Simulation summary

La2TeO6 (lanthanum orthotellurate) in No. 4 by DFT (r2SCAN) → theoretical density 6.07 g cm⁻³, E_hull (compound itself excluded from the hull) 14 meV/atom, cohesive energy E_c 5.75 eV per atom
LiCu3SiTe2Se2 in No. 62 by DFT (r2SCAN) → theoretical density 5.49 g cm⁻³, cohesive energy E_c 3.43 eV per atom
GdGe26Si26Bi in No. 160 by DFT (r2SCAN) → theoretical density 4.21 g cm⁻³, E_hull (compound itself excluded from the hull) 88 meV/atom, cohesive energy E_c 4.18 eV per atom
Sm in Fm-3m by DFT (r2SCAN) → theoretical density 7.37 g cm⁻³, density of states at the Fermi level 1.24 per eV per atom [observed: Sm (α, rhombohedral, R-3m): density 7.52 g/cm³]
NaNi2CoO6 in P2/m by r2SCAN+U+rVV10 → theoretical density 4.53 g cm⁻³, E_hull (compound itself excluded from the hull) 41 meV/atom
ilmenite-type lithium tantalate by r2SCAN+rVV10 → theoretical density 7.12 g cm⁻³, E_hull (compound itself excluded from the hull) 58 meV/atom, cohesive energy E_c 6.63 eV per atom [observed: LiTaO3 (R3c): density 7450 kg/m³ (single crystal, trigonal 3m)]
PbPd7BrF15 in No. 146 by r2SCAN0 → theoretical density 6.61 g cm⁻³, E_hull (compound itself excluded from the hull) 62 meV/atom
Sc3HfSn8 in No. 21 by DFT (r2SCAN) → theoretical density 7.55 g cm⁻³, E_hull (compound itself excluded from the hull) 43 meV/atom, cohesive energy E_c 4.09 eV per atom, density of states at the Fermi level 0.53 per eV per atom
HfMoB4 in No. 191 by DFT (r2SCAN) → theoretical density 9.49 g cm⁻³, cohesive energy E_c 6.78 eV per atom, density of states at the Fermi level 0.353 per eV per atom
CdIn2Se2S2 in No. 216 by DFT (r2SCAN) → theoretical density 5.35 g cm⁻³, E_hull (compound itself excluded from the hull) 24 meV/atom, cohesive energy E_c 3.16 eV per atom
WC-type tantalum nitride by DFT (r2SCAN) → theoretical density 15.03 g cm⁻³, cohesive energy E_c 7.71 eV per atom, density of states at the Fermi level 0.027 per eV per atom [observed: TaN (hexagonal, P-62m): cohesive energy 7.8 eV per atom (atomization enthalpy at 298 K, thermochemical cycle); TaN (phase not stated): density 13.7 g/cm³ (bulk)]
Li2BiSbO6 in No. 34 by DFT (r2SCAN) → theoretical density 6.35 g cm⁻³, E_hull (compound itself excluded from the hull) 14 meV/atom, cohesive energy E_c 4.09 eV per atom
Sr8Bi2Te5 in No. 139 by r2SCAN+rVV10 → theoretical density 4.79 g cm⁻³, E_hull (compound itself excluded from the hull) 136 meV/atom, cohesive energy E_c 3.80 eV per atom, density of states at the Fermi level 0.10 per eV per atom
Ac7O8Te2 in No. 139 by r2SCAN+D4 → theoretical density 7.72 g cm⁻³, E_hull (compound itself excluded from the hull) 115 meV/atom, density of states at the Fermi level 0.21 per eV per atom
HfFe2Be3 in No. 191 by DFT (r2SCAN) → theoretical density 7.55 g cm⁻³, E_hull (compound itself excluded from the hull) 137 meV/atom, cohesive energy E_c 4.62 eV per atom, density of states at the Fermi level 0.54 per eV per atom
Ca2BiVO6 in No. 36 by DFT (r2SCAN) → theoretical density 4.93 g cm⁻³, E_hull (compound itself excluded from the hull) -40 meV/atom, cohesive energy E_c 5.52 eV per atom
NiAu7 in No. 225 by DFT (r2SCAN) → theoretical density 17.84 g cm⁻³, E_hull (compound itself excluded from the hull) 73 meV/atom, cohesive energy E_c 3.50 eV per atom, density of states at the Fermi level 0.34 per eV per atom
KHfTa16Bi2 in No. 99 by r2SCAN+rVV10 → theoretical density 14.83 g cm⁻³, E_hull (compound itself excluded from the hull) 48 meV/atom, cohesive energy E_c 7.34 eV per atom, density of states at the Fermi level 1.06 per eV per atom
Cu3Bi2S2 in I213 by r2SCAN+rVV10 → theoretical density 8.15 g cm⁻³, E_hull (compound itself excluded from the hull) 247 meV/atom, cohesive energy E_c 3.35 eV per atom, density of states at the Fermi level 0.51 per eV per atom
Pt3Ge in No. 74 by DFT (r2SCAN) → theoretical density 17.79 g cm⁻³, E_hull (compound itself excluded from the hull) 9 meV/atom, cohesive energy E_c 5.54 eV per atom, density of states at the Fermi level 0.19 per eV per atom
Sr3ZrO5 in No. 127 by r2SCAN+rVV10 → theoretical density 5.06 g cm⁻³, E_hull (compound itself excluded from the hull) 56 meV/atom, cohesive energy E_c 6.22 eV per atom
KTlGa2S4 in No. 15 by r2SCAN+rVV10 → theoretical density 4.33 g cm⁻³, E_hull (compound itself excluded from the hull) -3 meV/atom, cohesive energy E_c 3.72 eV per atom
orthorhombic praseodymium chromite by r2SCAN+U → theoretical density 6.85 g cm⁻³, E_hull (compound itself excluded from the hull) -128 meV/atom [observed: density 6.949 g/cm³ (perovskite, from unit-cell volume)]
Ti4GaN2 in Cmcm by DFT (r2SCAN) → theoretical density 5.56 g cm⁻³, E_hull (compound itself excluded from the hull) 31 meV/atom, cohesive energy E_c 5.83 eV per atom, density of states at the Fermi level 0.43 per eV per atom